DFT results

Mn2PtNi5 [P4/mmm] / DFT (PBEsol) / volume per atom: 11.5 Å³/atom
TiN [P63/mmc] / DFT (PBEsol) (remark: without LO-TO splitting) / highest Γ-point phonon frequency: 715 cm^-1
NaMnO2 [P-1] / r2SCANh / net magnetization: 0.00 μB per atom
K2Si2O5 [I41/a], +2% biaxial strain in the (110) plane / DFT (PBEsol) / me*: 0.52 mₑ
MoMn3Ge4 [R3] / DFT (PBEsol) / computed band gap: 0.00 eV
GeSb2SeTe3, nanosheet, +2.4% biaxial strain in its plane / PW91 (remark: doubtful) / IP: 5.19 eV
Ga5N2P2As [Cm] / MACE-MPA-0 (machine-learned potential) / E_form: -0.25 eV per atom
FeCoNi2B2 [Fmm2] / RPBE / net magnetization: 0.52 μB per atom